DFT results

When Zr4Be2Si2C7 (space group P-3m1) is calculated with DFT (r2SCAN), the ΔEf is -0.41 eV per atom.
When V2WC3 (space group Immm) is calculated with DFT (r2SCAN), the calculated VBM–CBM gap is 0.00 eV.